Computed values

O₆PbSrZr₂ [Pmm2, #25] by DFT-r2SCAN -> average volume per atom 14.5 Å3/atom